MgH4O2Cl2 (C2/m), +3.38% shear strain between [001] and [010]
functional: WC
computed E_g^dir: 5.514 eV